| Formula | Symmetry | System | Method | Result |
|---|---|---|---|---|
| (100)-oriented Cl1 O2 Sb1 Sr1 surface | Cmcm, no. 63 | 5.6 Å film | r²SCAN | E_vac − E_VBM 6.4 eV |
| (110)-oriented Pt1 Rh1 Sc1 Zn1 surface | F-43m, no. 216 | 6.6 Å film | r²SCAN | mean NN distance 2.631 Å; vertical distance between the film's topmost and bottommost nuclei 4.592 Å; minimum atomic pair distance r_min 2.548 Å |